Computed values

crystal & space group & system & functional & remark & result \\
\hline
triclinic Y$_{6}$Ge$_{2}$SbSe$_{3}$ & P$\bar{1}$, triclinic & substitutional iodine on the selenium site (site 2 of 2), 1/12 substitution & GGA-PBEsol & - & density of states within about 0.4 eV of the Fermi level 0.253 states/eV per atom \\
Sr2IrPdO6 & P-1 & neutral Li interstitial, 30-atom cell, from the pure elements & HSE & doubtful: it includes the strain energy of another functional's geometry & formation energy -2.7 eV \\
cubic Hg$_{3}$ZnS$_{4}$ & P$\bar{4}$3m, cubic & substitutional cadmium on the zinc site, 1/4 substitution & HSE & doubtful: it includes the strain energy of another functional's geometry & substitution energy 0.3 eV \\
AlB2-type yttrium diboride & - & substitutional bismuth on the yttrium site, 1/8 substitution & r2SCAN+SOC & - & substitution energy 4.5 eV \\
rhombohedral LaH$_{2}$Cl & R$\bar{3}$m, rhombohedral & - & PBEsol+D3 & doubtful: it includes the strain energy of another functional's geometry & formation energy -1.4 eV per atom \\
La2Pd2Ge & P4/mbm & - & r²SCAN & - & formation energy -0.9 eV per atom \\
tetragonal Pb$_{4}$SnS$_{5}$ & I4/m, tetragonal & (110) slab, thickness t = 6.6 Å & r²SCAN & - & surface energy 0.3 J/m² \\
InGa4Al3N8 & Pm & neutral Ga vacancy (site 4 of 4), 64-atom cell, from the pure elements & vdW-DF2 & doubtful: it includes the strain energy of another functional's geometry & formation energy 6.2 eV \\